First-principles data

reaction GeH(GeH$_{3}$)(OH)-GeH$_{3}$ + H2O (Ge-Ge cleavage, aqueous, Ge cluster model), neat H₂O, direct path not via an adduct, 3 added explicit H₂O by LC-ωPBE-D3(BJ)/SMD//B3LYP-D4 (remark: this method missed its lab check; in ωB97M-V/SMD it lies below a neighboring minimum, so is no barrier from that side) -> ΔG(separated reactants → TS2) at 25 °C (H transfer) 134.5 kJ mol⁻¹